DFT results

Crystal  Case  Functional  Remark  Difference in vacuum energy level, positively poled face minus negatively poled face [eV]
free-standing (111) slab of polar orthorhombic (Pca21) HfO2 with 5 cation layers  c as the polar axis, uptake of 1 H2O per surface in a 45 Å² cell  LDA on r2SCAN+rVV10 geometries  not checked against measurements; sensitive to the arrangement of H  -1.88
free-standing (101) slab of polar orthorhombic (Pca21) ZrO2 with 8 cation layers  c as the polar axis, uptake of 3 HCl per surface in a 37 Å² cell  LDA on r2SCAN+rVV10 geometries  not checked against measurements; it may have no barrier to the lower form; sensitive to the arrangement of H; only metastable  -0.34
free-standing (001) slab of polar orthorhombic (Pca21) Hf0.5Zr0.5O2 with 6 cation layers  P along c, Hf and Zr ordered on alternate planes, adsorption of 1 × (Cl⁻ on the positive side, H⁺ on the negative side) per 26 Å²  PBEsol on r2SCAN+rVV10 geometries  not checked against measurements; sensitive to the arrangement of H  0.41